bcc Mo Σ13(431)[-111] symmetric tilt GB with Ag solute, substituted for Mo, areal solute concentration 3.95 atoms/nm²
functional: DFT-r2SCAN
shortest Ag-Ag contact: 2.73 Å
smallest distance between an silver atom and any molybdenum atom: 2.80 Å
net Bader charge of the Ag solute atom: -0.33 e
expansion normal to the boundary relative to the clean boundary: 0.03 Å